Simulation summary

HISS run on CoFe3Mn in Cmmm, no. 65, (100) face, film thickness 7.9 Å finished: computed band gap = 0.00 eV
DFT-PBEsol run on Al2GaMg2 in P2/m, no. 10, (001) face, film thickness 6.9 Å finished: computed band gap = 0.00 eV
r2SCAN+D3(BJ) run on BiSc7O4S8 in I4mm, no. 107 finished: computed band gap = 0.00 eV
DFT (r2SCAN) run on GaRh2CaGe in P4/nmm, no. 129 finished: computed band gap = 0.00 eV
r2SCAN+SOC run on Pt in Fm-3m, no. 225, (311) face, film thickness 9.5 Å finished: computed band gap = 0.00 eV [lab value: bulk Pt (Fm-3m): band gap = 0 eV (a metal, no gap)]
hybrid DFT (HSE06) run on ScSeS in P-1, (010) surface, 9.6 Å film finished: computed band gap = 2.47 eV
hybrid DFT (HSE06) run on Hf4MgN5 in I4/m, no. 87, (100) face, film thickness 10.6 Å finished: computed band gap = 0.00 eV
SG4 run on ZnAuPt2 in P4/mmm, no. 123 finished: computed band gap = 0.00 eV
DFT (LDA) run on CaPS3 in R-3, no. 148, sheet, 3L finished: computed band gap = 2.67 eV
rev-vdW-DF2 run on Ni2Cu2RhTa in Imm2, no. 44 finished: computed band gap = 0.00 eV
HSE12s run on Rb2KAs in P63/mmc, (0001) surface, 10.7 Å film finished: computed band gap = 0.49 eV
HSE12 run on AuYSrSe3 in P21/m, no. 11, (010) face, film thickness 10.2 Å finished: computed band gap = 2.44 eV